Sr₃P₂O₂S₆ (C2/m, no. 12) was studied in HSE06, where its ΔEf equals -1.64 eV atom⁻¹.
Within r2SCAN, SrCaPt (P2₁/c, no. 14) is found to have an avg. imaginary dielectric constant from band-to-band transitions (800–2500 nm) of 29.9, a volume-normalized absorption cross-section of a small spherical particle in water, averaged over λ = 700–1350 nm of 7.9 μm² per μm³ and a volume-normalized absorption cross-section of a small spherical particle in water, averaged over λ = 400–700 nm of 32.8 μm² per μm³.
HfH2S (P-3m1) (temperature: 600, bands: hse06, carriers: electrons, doping: 19) was studied in AMSET without the carriers' screening of phonons (r2SCAN's bands fitted to HSE06's, with spin-orbit coupling), where its AMSET-calculated electron mobility μe at 600 K equals 8 cm²/Vs, its AMSET electron mobility along the second-best axis at 600 K equals 9 cm²/Vs, its polar optical phonon (POP) fraction of intrinsic electron scattering at 600 K equals 73 %, its Fröhlich scattering rate for electrons in the pristine material at 600 K equals 76.0 per ps, its electron mobility at n = 10¹⁹ cm⁻³ and 600 K (AMSET) equals 6 cm²/Vs and its electrical conductivity at an electron concentration of 10¹⁹ cm⁻³ and 600 K (AMSET) equals 10 S/cm.
Ba₅Dy₈Zn₄O₂₁ (I4/m, no. 87) was studied in PBE0 (remark: 4f levels left out), where its calculated electronic band gap equals 5.61 eV.